*CH3CHCH → *CH3CCH + *H over Mo(111) by optB88-vdW//rev-vdW-DF2 (remark: not checked against measurements) => reaction energy for separately adsorbed reactants and products -0.50 eV